formula, symmetry, system, theory, remark, Si-29 contact hyperfine constant [MHz], b(²⁹Si) (A∥ = a + 2b) [MHz]
4H-SiC, P63mc, "interstitial Au, 4H polytype, charge 0, spin 1/2, about C1 symmetry, nucleus: Si with 2 C at 1.79 to 1.83 Å, 1 Au at 2.15 Å and 2 Si at 2.45 to 2.49 Å, with the most spin", r²SCAN on HSE06 geometries, this charge is never the stable one; the isotropic part lacks core polarization, -427, -48.9
Si (silicon), -, "Au(Si)-Sb(Si) associate, charge +1, spin 1/2, about Cs symmetry, nucleus: Si with 4 Si at 2.34 to 2.36 Å, 3.75 Å from the atom with the most spin", DD-PBE0 on HSE06 geometries, the ground state is unsure; the isotropic part lacks core polarization, -13.2, -3.97